DFT results

Within PBEsol, BaCaNi4P4 (barium calcium nickel phosphide) [#123] (wavelength: 800, thickness: 10) is found to have a minimum ħω_p over polarizations of 2.56 eV, a principal plasma energy ratio ħω_p,mid/ħω_p,max of 1, a 800 nm reflectivity of 59 %, a LSPR quality factor −ε′/ε″ (λ = 800 nm) of 0.89, a CIELAB lightness of 71 and an a* (CIE 1976 L*a*b*) of -11.
NbMo2C [I4/mmm] was studied in r²SCAN, where its formation energy from the elements equals -0.3 eV atom⁻¹.